At the hybrid DFT (HSE06) level, N_{As}–Ga_{As} in zincblende gallium arsenide in F-43m (charge +1, spin 1/2, about C1 symmetry, nucleus: As with 4 Ga at 2.44 to 2.46 Å, 4.06 Å from the atom with the most spin) (remark: the isotropic part lacks core polarization; in a test radical the isotropic part was over 25% off the all-electron value) shows a ⁷⁵As hyperfine principal component A1 (ordered by increasing magnitude) of 11.4 MHz, a ⁷⁵As A-tensor principal value (second largest in magnitude) of 12.1 MHz and a principal HFCC A(⁷⁵As), greatest in magnitude of 50.8 MHz.